Relaxed structures from a DFT study of Mo on W's site at the 1/2⟨111⟩ edge dislocation in W (Im-3m)

They can include metastable forms and reference structures, such as a clean host or a free molecule. Learned potentials proposed many of the starting structures, and made any amorphous part.

The defect in the dipole's cell (MoW608), relaxed in PBEsol with the first 430 atoms held:
609
Lattice="39.8148 0 0 0.4843 31.2347 -2.5757 0 0 7.7272" pbc="T T T"
W 19.298 15.622 -1.289
W 0.711 15.689 -1.291
W 3.355 15.82 -1.294
W 16.659 15.759 -1.286
W 6.01 15.929 -1.294
W 14.012 15.882 -1.284
W 8.679 15.984 -1.291
W 11.351 15.967 -1.287
W 0.592 20.234 -1.29
W 19.429 20.182 -1.291
W 3.272 20.339 -1.292
W 16.762 20.297 -1.286
W 5.967 20.417 -1.292
W 11.377 20.444 -1.288
W 14.076 20.389 -1.286
W 8.672 20.455 -1.29
W 3.152 24.807 -1.289
W 16.925 24.777 -1.291
W 5.909 24.88 -1.291
W 8.663 24.918 -1.29
W 11.415 24.911 -1.289
W 14.168 24.861 -1.289
W 40.011 29.091 -1.287
W 3.028 29.21 -1.289
W 17.08 29.177 -1.29
W 5.849 29.31 -1.29
W 14.257 29.289 -1.29
W 8.653 29.368 -1.291
W 11.45 29.361 -1.29
W 5.374 9.097 -0.057
W 7.901 9.272 -0.063
W 0.574 0.068 -0.001
W 17.627 0.074 -0.002
W 3.426 0.197 -0.001
W 14.772 0.211 -0.003
W 6.273 0.311 -0.003
W 11.928 0.324 0
W 9.102 0.365 -0.002
W 26.237 4.12 -0.001
W 29.012 4.095 0
W 31.789 4.123 0.001
W 23.455 4.192 0
W 34.573 4.195 0
W 20.657 4.295 0.002
W 37.372 4.295 -0.003
W 0.37 4.408 -0.006
W 17.84 4.415 0.005
W 3.21 4.536 -0.01
W 14.991 4.553 0.006
W 6.105 4.687 -0.01
W 12.079 4.715 -0.001
W 9.093 4.819 0
W 23.569 8.638 -0.002
W 26.292 8.576 -0.002
W 29.019 8.553 -0.001
W 31.748 8.574 0.001
W 34.474 8.634 0.002
W 20.855 8.729 0.001
W 37.193 8.722 -0.002
W 18.154 8.838 0.008
W 39.901 8.827 -0.008
W 2.76 8.949 -0.023
W 15.489 8.968 0.026
W 10.375 9.293 0.041
W 29.024 13.022 -0.001
W 31.713 13.048 0.002
W 23.664 13.137 -0.005
W 26.338 13.055 -0.004
W 34.39 13.124 0.003
W 37.052 13.234 0.002
W 21.007 13.252 -0.003
W 18.364 13.384 -0.001
W 39.701 13.363 0
W 2.523 13.502 -0.004
W 15.731 13.528 0.002
W 5.157 13.643 -0.005
W 7.801 13.742 -0.004
W 13.098 13.666 0.002
W 10.452 13.753 0
W 18.472 17.949 0.001
W 39.592 17.923 -0.003
W 2.43 18.047 -0.005
W 5.097 18.148 -0.005
W 15.82 18.071 0.002
W 7.779 18.21 -0.003
W 10.468 18.217 0
W 13.151 18.166 0.002
W 18.644 22.481 -0.005
W 2.308 22.552 -0.002
W 5.031 22.632 -0.004
W 15.933 22.578 -0.001
W 7.758 22.681 -0.003
W 10.486 22.687 -0.001
W 13.212 22.651 0
W 18.875 26.91 -0.005
W 2.158 26.983 0
W 16.072 27.02 -0.002
W 4.952 27.076 -0.002
W 7.733 27.134 -0.003
W 10.508 27.145 -0.002
W 13.285 27.104 -0.001
W 38.972 31.217 -0.001
W 12.895 9.13 0.063
W 7.845 6.914 1.249
W 22.458 2.027 1.288
W 36.509 2.071 1.286
W 19.623 2.152 1.289
W 39.346 2.193 1.285
W 2.385 2.325 1.284
W 16.77 2.29 1.288
W 13.895 2.44 1.286
W 5.261 2.468 1.286
W 8.141 2.579 1.282
W 11.014 2.568 1.288
W 28.098 6.325 1.287
W 30.85 6.332 1.288
W 22.591 6.436 1.289
W 25.346 6.362 1.287
W 33.605 6.383 1.288
W 19.829 6.534 1.292
W 36.365 6.465 1.286
W 17.058 6.646 1.3
W 39.13 6.564 1.281
W 2.091 6.674 1.271
W 4.908 6.789 1.259
W 14.248 6.765 1.31
W 11.331 6.902 1.325
W 25.418 10.831 1.284
W 28.12 10.79 1.286
W 30.826 10.796 1.288
W 33.528 10.847 1.29
W 22.728 10.913 1.284
W 36.219 10.936 1.29
W 20.054 11.022 1.287
W 38.894 11.047 1.287
W 17.401 11.149 1.293
W 1.731 11.175 1.279
W 4.355 11.326 1.27
W 14.775 11.3 1.302
W 6.958 11.479 1.267
W 9.565 11.543 1.288
W 12.173 11.461 1.306
W 22.818 15.442 1.283
W 36.124 15.464 1.291
W 20.178 15.576 1.285
W 38.766 15.598 1.287
W 1.592 15.734 1.284
W 17.539 15.714 1.289
W 14.896 15.844 1.292
W 4.239 15.86 1.281
W 12.24 15.945 1.29
W 6.899 15.955 1.283
W 9.57 15.986 1.287
W 1.483 20.271 1.284
W 17.653 20.261 1.288
W 4.169 20.369 1.283
W 6.868 20.435 1.285
W 12.278 20.431 1.289
W 14.973 20.361 1.29
W 9.574 20.457 1.287
W 1.309 24.746 1.289
W 17.845 24.745 1.283
W 4.072 24.835 1.286
W 15.086 24.836 1.286
W 6.828 24.898 1.285
W 9.58 24.921 1.286
W 12.332 24.899 1.287
W 1.141 29.131 1.288
W 18.025 29.135 1.285
W 3.97 29.246 1.286
W 6.786 29.336 1.285
W 12.383 29.343 1.285
W 15.196 29.255 1.286
W 9.586 29.374 1.285
W 3.644 8.994 2.544
W 6.228 9.16 2.504
W 8.746 9.3 2.54
W 18.579 0.028 2.575
W 1.525 0.112 2.575
W 4.377 0.238 2.574
W 15.724 0.166 2.573
W 7.218 0.338 2.571
W 12.874 0.291 2.574
W 10.042 0.362 2.574
W 27.163 4.106 2.575
W 29.937 4.099 2.576
W 32.716 4.143 2.576
W 24.384 4.164 2.575
W 35.505 4.226 2.575
W 21.591 4.258 2.577
W 38.308 4.331 2.572
W 1.313 4.449 2.568
W 18.781 4.373 2.579
W 15.946 4.505 2.583
W 4.167 4.583 2.566
W 7.089 4.737 2.574
W 13.058 4.661 2.581
W 10.076 4.81 2.566
W 24.476 8.614 2.573
W 27.2 8.563 2.574
W 29.928 8.555 2.576
W 32.656 8.59 2.577
W 21.758 8.696 2.575
W 35.381 8.661 2.577
W 19.052 8.8 2.581
W 38.098 8.755 2.572
W 0.982 8.865 2.564
W 16.375 8.921 2.593
W 13.754 9.07 2.625
W 11.222 9.255 2.642
W 27.232 13.038 2.573
W 29.921 13.024 2.576
W 24.554 13.105 2.571
W 32.607 13.068 2.578
W 21.891 13.211 2.572
W 35.28 13.158 2.579
W 19.244 13.339 2.574
W 37.936 13.276 2.577
W 0.766 13.408 2.574
W 16.608 13.479 2.577
W 3.401 13.55 2.571
W 13.976 13.623 2.578
W 6.037 13.683 2.571
W 11.336 13.732 2.577
W 8.685 13.758 2.573
W 19.353 17.905 2.576
W 0.66 17.966 2.572
W 16.705 18.033 2.577
W 3.317 18.084 2.57
W 14.043 18.138 2.578
W 5.99 18.174 2.571
W 8.675 18.219 2.573
W 11.364 18.205 2.576
W 16.838 22.548 2.574
W 3.215 22.581 2.572
W 14.12 22.63 2.576
W 5.939 22.653 2.572
W 8.667 22.688 2.573
W 11.395 22.68 2.575
W 3.09 27.016 2.574
W 17.005 26.986 2.572
W 5.88 27.1 2.573
W 8.658 27.144 2.573
W 11.433 27.137 2.574
W 14.212 27.08 2.574
W 20.015 31.216 2.575
W 3.022 6.712 3.841
W 5.87 6.835 3.829
W 5.223 11.382 3.842
W 7.826 11.514 3.846
W 20.57 2.109 3.864
W 37.454 2.111 3.861
W 0.48 2.236 3.86
W 17.724 2.243 3.864
W 3.342 2.372 3.86
W 14.856 2.39 3.862
W 6.223 2.512 3.862
W 11.973 2.532 3.86
W 9.099 2.584 3.859
W 26.263 6.345 3.862
W 29.015 6.322 3.863
W 31.768 6.345 3.864
W 23.51 6.408 3.863
W 34.524 6.407 3.863
W 20.75 6.499 3.866
W 37.286 6.497 3.86
W 0.238 6.599 3.854
W 17.984 6.607 3.872
W 15.193 6.724 3.884
W 8.96 6.919 3.85
W 12.319 6.864 3.899
W 26.318 10.813 3.861
W 29.022 10.786 3.862
W 31.728 10.808 3.864
W 23.624 10.882 3.859
W 34.427 10.874 3.866
W 20.943 10.983 3.861
W 37.113 10.971 3.865
W 18.283 11.105 3.866
W 39.78 11.088 3.86
W 2.609 11.222 3.852
W 15.648 11.246 3.874
W 13.041 11.413 3.883
W 10.437 11.53 3.874
W 21.058 15.53 3.86
W 37.005 15.508 3.865
W 39.646 15.643 3.862
W 18.419 15.668 3.863
W 2.473 15.778 3.858
W 15.778 15.802 3.867
W 5.124 15.897 3.857
W 13.127 15.916 3.867
W 7.788 15.974 3.86
W 10.46 15.981 3.864
W 18.542 20.222 3.863
W 2.377 20.306 3.859
W 15.868 20.331 3.865
W 5.068 20.395 3.859
W 7.77 20.447 3.861
W 13.178 20.412 3.865
W 10.476 20.453 3.863
W 2.231 24.778 3.863
W 16.005 24.808 3.861
W 4.99 24.859 3.861
W 7.746 24.911 3.861
W 10.498 24.919 3.862
W 13.25 24.882 3.862
W 18.971 29.092 3.86
W 2.086 29.171 3.863
W 16.137 29.217 3.861
W 4.91 29.28 3.861
W 13.319 29.319 3.861
W 7.72 29.356 3.861
W 10.518 29.371 3.861
W 16.676 0.12 5.149
W 5.325 0.277 5.149
W 13.822 0.253 5.149
W 8.161 0.356 5.148
W 36.438 4.259 5.149
W 39.246 4.369 5.146
W 2.259 4.491 5.142
W 5.133 4.634 5.141
W 11.078 4.768 5.137
W 25.384 8.593 5.149
W 39.001 8.79 5.146
W 1.873 8.905 5.135
W 4.513 9.043 5.108
W 7.064 9.223 5.073
W 28.128 13.027 5.149
W 25.445 13.078 5.147
W 22.777 13.173 5.147
W 20.125 13.295 5.148
W 1.645 13.455 5.149
W 4.278 13.598 5.146
W 6.918 13.717 5.147
W 38.711 17.879 5.149
W 1.544 18.008 5.147
W 4.206 18.118 5.146
W 6.884 18.195 5.147
W 17.742 22.515 5.148
W 4.122 22.608 5.147
W 6.848 22.669 5.148
W 17.939 26.949 5.147
W 6.806 27.119 5.148
W 9.583 27.148 5.149
W 15.141 27.052 5.149
W 39.438 0.025 5.15
W 2.475 0.155 5.151
W 10.984 0.347 5.151
W 25.311 4.14 5.151
W 28.088 4.098 5.151
W 30.863 4.108 5.152
W 22.524 4.224 5.152
W 33.644 4.167 5.151
W 19.72 4.334 5.154
W 16.896 4.459 5.158
W 14.028 4.606 5.156
W 8.095 4.783 5.159
W 28.11 8.556 5.15
W 30.838 8.562 5.152
W 33.565 8.611 5.153
W 22.663 8.666 5.15
W 36.287 8.69 5.151
W 19.952 8.763 5.154
W 17.263 8.878 5.163
W 14.616 9.017 5.187
W 12.057 9.2 5.225
W 9.556 9.3 5.156
W 30.817 13.033 5.152
W 33.499 13.094 5.154
W 36.167 13.195 5.154
W 38.819 13.319 5.152
W 17.486 13.431 5.151
W 14.854 13.577 5.154
W 12.218 13.703 5.154
W 9.568 13.762 5.15
W 20.233 17.86 5.15
W 17.589 17.992 5.153
W 14.932 18.106 5.154
W 9.572 18.221 5.15
W 12.259 18.189 5.153
W 1.403 22.52 5.151
W 15.027 22.606 5.151
W 9.577 22.69 5.15
W 12.304 22.668 5.151
W 1.223 26.947 5.152
W 4.022 27.047 5.15
W 12.358 27.123 5.15
W 20.968 31.17 5.151
W 35.567 2.032 6.438
W 21.515 2.067 6.44
W 18.675 2.197 6.44
W 38.399 2.151 6.436
W 1.431 2.28 6.436
W 15.814 2.339 6.439
W 4.301 2.42 6.437
W 12.933 2.49 6.436
W 7.182 2.55 6.436
W 10.057 2.582 6.439
W 27.181 6.332 6.438
W 29.933 6.325 6.439
W 24.428 6.383 6.439
W 32.686 6.362 6.44
W 35.444 6.435 6.438
W 21.671 6.467 6.441
W 38.208 6.53 6.435
W 1.163 6.636 6.426
W 18.907 6.569 6.446
W 3.961 6.749 6.413
W 6.849 6.882 6.393
W 27.219 10.799 6.437
W 29.924 10.788 6.439
W 32.629 10.825 6.441
W 21.835 10.947 6.436
W 24.52 10.855 6.435
W 35.324 10.903 6.442
W 38.005 11.008 6.439
W 0.849 11.131 6.433
W 19.167 11.063 6.44
W 16.523 11.196 6.447
W 3.483 11.273 6.424
W 6.089 11.435 6.417
W 8.694 11.537 6.429
W 21.938 15.485 6.435
W 37.886 15.553 6.44
W 16.128 6.685 6.456
W 13.293 6.811 6.466
W 10.273 6.922 6.451
W 13.906 11.357 6.457
W 11.304 11.501 6.455
W 27.294 19.744 -1.306
W 29.904 19.707 -1.28
W 32.509 19.806 -1.269
W 24.691 19.889 -1.308
W 22.074 20.048 -1.298
W 35.115 19.968 -1.275
W 37.748 20.111 -1.284
W 28.289 24.315 -1.313
W 25.295 24.435 -1.316
W 34.635 24.492 -1.264
W 22.466 24.559 -1.307
W 37.433 24.605 -1.277
W 0.388 24.712 -1.285
W 19.688 24.674 -1.297
W 28.536 28.658 -1.289
W 31.41 28.687 -1.284
W 25.66 28.755 -1.287
W 34.294 28.821 -1.286
W 22.78 28.906 -1.29
W 19.919 29.047 -1.291
W 37.164 28.962 -1.286
W 31.748 24.358 -1.243
W 26.544 22.047 -0.075
W 26.379 17.541 -0.004
W 29.029 17.482 -0.001
W 31.679 17.526 0.002
W 34.319 17.643 0.003
W 23.743 17.668 -0.005
W 21.111 17.813 -0.002
W 36.952 17.787 0.001
W 29.045 21.949 -0.009
W 23.981 22.227 -0.037
W 34.086 22.198 0.041
W 36.725 22.336 0.015
W 21.334 22.366 -0.014
W 39.411 22.451 0.004
W 27.512 26.476 0.01
W 30.494 26.45 -0.006
W 24.563 26.64 -0.007
W 33.462 26.606 0.009
W 21.698 26.785 -0.009
W 36.337 26.75 0.008
W 39.165 26.873 0.003
W 27.611 30.895 -0.001
W 30.434 30.884 0.002
W 24.772 30.992 0
W 33.269 30.964 0.001
W 21.919 31.124 0
W 36.119 31.086 -0.001
W 31.538 22.016 0.074
W 25.276 1.925 1.288
W 28.078 1.871 1.288
W 30.875 1.886 1.288
W 33.684 1.961 1.288
W 25.469 15.328 1.282
W 28.136 15.263 1.285
W 30.808 15.27 1.289
W 33.473 15.345 1.292
W 28.162 19.717 1.275
W 30.772 19.73 1.303
W 25.557 19.832 1.267
W 33.375 19.859 1.307
W 22.949 19.998 1.275
W 35.989 20.019 1.297
W 20.313 20.139 1.283
W 38.632 20.153 1.289
Mo 29.623 24.321 1.303
W 26.269 24.381 1.251
W 32.728 24.405 1.321
W 23.4 24.52 1.266
W 35.575 24.53 1.308
W 20.611 24.637 1.277
W 38.358 24.642 1.296
W 26.621 28.712 1.289
W 29.495 28.654 1.291
W 32.371 28.727 1.288
W 23.737 28.856 1.287
W 35.253 28.869 1.29
W 20.87 29.001 1.285
W 38.115 29.006 1.29
W 27.377 21.99 2.507
W 24.844 22.175 2.526
W 27.261 17.512 2.572
W 29.912 17.486 2.576
W 24.621 17.621 2.571
W 32.56 17.559 2.578
W 35.196 17.691 2.578
W 21.989 17.765 2.573
W 37.831 17.833 2.575
W 29.855 21.949 2.606
W 32.37 22.081 2.644
W 34.954 22.247 2.605
W 22.222 22.323 2.557
W 19.544 22.444 2.569
W 37.615 22.376 2.586
W 0.499 22.486 2.577
W 28.516 26.43 2.582
W 31.504 26.502 2.576
W 25.533 26.584 2.567
W 22.647 26.74 2.566
W 34.427 26.658 2.584
W 37.283 26.793 2.582
W 19.813 26.871 2.57
W 40.102 26.911 2.578
W 28.553 30.879 2.576
W 31.377 30.902 2.579
W 25.721 30.952 2.575
W 34.218 31.003 2.576
W 22.871 31.078 2.576
W 37.07 31.13 2.574
W 26.425 19.783 3.844
W 23.822 19.946 3.848
W 27.254 24.342 3.824
W 24.344 24.48 3.839
W 21.536 24.598 3.849
W 26.212 1.9 3.864
W 29.01 1.868 3.865
W 31.809 1.906 3.864
W 23.399 1.99 3.864
W 34.624 1.995 3.863
W 26.357 15.299 3.859
W 29.026 15.257 3.862
W 31.697 15.288 3.866
W 23.701 15.401 3.858
W 34.357 15.382 3.868
W 29.032 19.702 3.86
W 31.64 19.763 3.881
W 34.243 19.915 3.88
W 21.195 20.095 3.857
W 36.867 20.066 3.87
W 39.518 20.194 3.863
W 30.754 24.325 3.905
W 33.689 24.452 3.89
W 36.506 24.568 3.879
W 18.767 24.71 3.857
W 39.281 24.678 3.869
W 27.581 28.672 3.861
W 30.454 28.66 3.869
W 24.698 28.804 3.863
W 33.333 28.773 3.865
W 36.209 28.917 3.865
W 21.823 28.955 3.861
W 39.064 29.049 3.865
W 28.145 17.492 5.149
W 25.5 17.579 5.147
W 22.866 17.717 5.147
W 28.224 21.949 5.105
W 25.704 22.117 5.088
W 23.107 22.277 5.124
W 20.442 22.405 5.142
W 26.509 26.53 5.149
W 23.601 26.692 5.143
W 20.754 26.829 5.144
W 26.667 30.919 5.15
W 30.796 17.501 5.153
W 33.44 17.599 5.154
W 36.074 17.739 5.153
W 30.698 21.969 5.212
W 33.224 22.144 5.206
W 35.837 22.293 5.172
W 38.511 22.415 5.158
W 29.499 26.417 5.151
W 32.489 26.553 5.161
W 35.385 26.706 5.161
W 38.225 26.834 5.156
W 29.493 30.875 5.152
W 32.322 30.929 5.154
W 23.822 31.034 5.152
W 35.168 31.044 5.151
W 38.021 31.173 5.15
W 27.145 1.882 6.44
W 29.942 1.874 6.44
W 32.746 1.931 6.44
W 24.339 1.955 6.439
W 27.246 15.277 6.436
W 29.917 15.259 6.44
W 32.586 15.314 6.443
W 24.584 15.362 6.434
W 35.241 15.422 6.443
